Simulation summary

trigonal Pb3Zn3Sb2WO14 in P321, trigonal
functional: DFT (PBE)
computed min. direct gap: 2.506 eV

trigonal Sn2GeSeTe2 in P-3m1, trigonal, under biaxial strain of -1.5% in the (10-10) plane, other dimensions fixed
functional: DFT (LDA)
ΔE vs. the undeformed cell: 5.552 meV per atom
mean in-plane normal stress in the tension-positive convention: -2.234 GPa

2H-carborundum, under 10 GPa pressure
functional: hybrid DFT (HSE06)
computed min. direct gap: 5.178 eV
expt.: SiC (3C, F-43m) at ambient pressure: smallest direct gap 5.8 eV (X5v-X1c critical point transition, assigned with band calculation, reflectivity)

KI3 in I4/mmm
functional: MACE-MPA-0 (machine-learned potential)
mean atomic volume: 45 Å^3/atom

Sc2GaN3 in P-3m1, on the lattice of Sc2AlN3
functional: DFT (PBEsol)
computed electronic band gap: 0.7 eV

cubic TaSi in Fm-3m, cubic
functional: DFT (r2SCAN)
remark: without LO-TO splitting
maximum zone-center phonon frequency (no LO-TO splitting): 363 cm-1

Cs2Mn6O13 in C2/m
functional: PBE+U
cell length a: 16.18 Å
length of lattice vector b: 3.966 Å
unit cell dimension c: 8.881 Å
angle β between the conventional lattice vectors a and c: 101.4 deg

hexagonal Ca3Ag3P2Bi in P-6, hexagonal
functional: DFT (PBE)
remark: without LO-TO splitting
maximum zone-center phonon frequency (no LO-TO splitting): 222 cm-1